Simulation summary

Crystal; Space group; Case; Theory; Remark; Result; expt.
cubic TaIrSi; F-43m; -; BLYP; -; heat of formation -0.74 eV/atom; -
Rh3Al5; Fmm2; -; DFT (PBEsol); -; volume per atom 14.2 Å^3/atom; -
CdMnP; P4/nmm; -; MACE-MPA-0 (machine-learned potential); doubtful: it relaxed to a cell whose proportions differ from the given one's by over 8%; heat of formation -0.18 eV/atom; -
CdHg2ZnTeS3; Amm2; -; DFT (r2SCAN); -; conduction-band effective mass 0.06 mₑ; -
tetragonal AgHg2GaS4; I-42m; biaxially strained by +2% in the (001) plane; DFT (r2SCAN); without LO-TO splitting; highest phonon wavenumber at q = 0 (without LO–TO splitting) 332 cm-1; -
monoclinic Hf3Se4Te2; C2/m; biaxially strained by -3% in the (100) plane; HSE06+D3(BJ); -; volume per atom 24.6 Å^3/atom; -
orthorhombic Rb2PdO2; Cmc2_1; -; HLE17; -; conduction-band effective mass 4.23 mₑ; -
TiSiO4; I41md; -; DFT (PBEsol); -; volume per atom 9.1 Å^3/atom; -
Rb3KSe2; P-4m2; -; DFT-LDA; -; theoretical energy band gap 1.71 eV; -
hexagonal TiNiGa; P-62m; biaxially strained by -0.5% in the (10-10) plane; DFT (r2SCAN); -; lowest q = 0 optical phonon frequency ν_opt (minus sign if imaginary) 130.2 cm-1; -
monoclinic ordered MgSe0.125S0.125Te0.75; Pm; -; DFT (r2SCAN); -; heat of formation -1.18 eV/atom; -
cubic ScPdPtSn; F-43m; -; DFT (PBEsol); -; heat of formation -0.94 eV/atom; -
TiAl3-type Pd3In; -; -; SOGGA; -; "electronic density of states near the Fermi level (within about 0.2 eV) 0.446 states/eV per atom; average electron speed at the Fermi level 5.913 10⁵ m/s"; -
rhombohedral ordered AlAs0.4Sb0.6; R3m; -; LAK; doubtful: it includes the strain energy of another functional's geometry; heat of formation -0.33 eV/atom; -
cubic YZrCu2; Fm-3m; -; DFT (PBEsol); -; volume per atom 18.3 Å^3/atom; -
rhombohedral KLi2As; R3m; with the lattice vectors of KLi2P; B3LYP; -; theoretical lowest direct bandgap 1.329 eV; -
orthorhombic CsKAuP; Ama2; -; DFT (PBEsol); doubtful: two programs disagree under PBEsol; directional harmonic mean hole mass ⟨1/mh*⟩⁻¹ 1.650 mₑ; -
trigonal ordered BeHg0.5Zn1.5Te3; P3m1; -; PBEsol0; -; theoretical energy band gap 2.11 eV; -
cubic CrMn2Pd; Fm-3m; -; DFT (PBEsol); doubtful; "electronic density of states near the Fermi level (within about 0.2 eV) 1.150 states/eV per atom; average electron speed at the Fermi level 2.692 10⁵ m/s; electron spin polarization in an energy window around EF -5.78 %; maximum local spin moment 3.251 Bohr magnetons"; -
W3VCN; Imm2; +3% biaxial strain in the (010) plane; DFT (r2SCAN); -; lowest q = 0 optical phonon frequency ν_opt (minus sign if imaginary) 71.13 cm-1; -
Cs2RbTlCl4; I4/mmm; +1% uniaxial strain along [001]; DFT (r2SCAN); -; "strain energy 0.418 meV per atom; uniaxial stress (+ tensile, − compressive) 0.336 GPa"; -
Ta6CN2; P312; -; hybrid DFT (HSE06); -; "electronic density of states near the Fermi level (within about 0.2 eV) 0.240 states/eV per atom; G_VRH 170.9 GPa; VRH-averaged elastic modulus E 432.0 GPa; C11 523.8 GPa; C12 187.3 GPa; C13 192.7 GPa"; -
monoclinic ordered GaAs0.8Sb0.2; Cm; -; hybrid DFT (HSE06); -; heat of formation -0.40 eV/atom; -
beta-Mg2P2O7; C2/m; -; hybrid DFT (HSE06); -; "unit cell dimension a 6.448 Å; lattice constant b 8.288 Å; lattice parameter c 4.507 Å; theoretical density 3.159 g cm⁻³; mean NN distance 1.617 Å; lattice parameter β (conventional cell) 103.7 degrees"; Mg2P2O7 (monoclinic, P21/c): density = 3.058 g/cm³
rhombohedral CaY2SnO6; R3; biaxially strained by +1.5% in the (10-10) plane; DFT (PBEsol); without LO-TO splitting; highest phonon wavenumber at q = 0 (without LO–TO splitting) 574 cm-1; -
orthorhombic TlIn4I5; Immm; -; DFT-LDA; doubtful; conduction-band effective mass 0.23 mₑ; -
hexagonal ZnTe; P6_422; +1.5% [0001] uniaxial strain; DD-RSH-CAM; -; theoretical lowest direct bandgap 1.437 eV; unstrained ZnTe (cubic, F-43m): band gap = 2.26 eV (300 K)
tetragonal ordered Rb0.5Na0.5MgP; P4mm; -; optB88-vdW; -; directional harmonic mean hole mass ⟨1/mh*⟩⁻¹ 0.738 mₑ; -
tetragonal YTiPt; P4/nmm; -; hybrid DFT (HSE06); without LO-TO splitting; highest phonon wavenumber at q = 0 (without LO–TO splitting) 298 cm-1; -
rhombohedral Cs3K2AuSb2; R-3m; biaxially strained by -1.2% in the (0001) plane; DFT (PBEsol); -; "lowest q = 0 optical phonon frequency ν_opt (minus sign if imaginary) 37.06 cm-1; ⟨ε∞⟩ 7.444; orientationally averaged refractive index in the long-wavelength limit 2.728"; -
Cu2ZnCdV2O8; C2/m; -; r2SCAN-L; -; directional harmonic mean hole mass ⟨1/mh*⟩⁻¹ 1.770 mₑ; -
monoclinic As3PSe6; Pm; with the lattice vectors of As3PTe6; vdW-DF3-opt2; -; theoretical energy band gap 0.16 eV; -